Computed values

Within HSE06 on r2SCAN geometries, an O atom (bonded to 2 In and 1 Zn; 2.53 Å from the defect) at interstitial H (charge -1; as H on metal; nearest metals Zn at 1.6 Å, Zn at 1.7 Å, Ga at 2.7 Å, Zn at 3.1 Å and In at 3.1 Å) in a-InGaZnO4 (low density, 5.24 g/cc) (remark: such values missed their lab check; a learned potential made the glass; usually not the lowest form at this charge) is found to have a ¹⁷O quadrupole coupling C_Q (eQV_zz/h) of 6.56 MHz.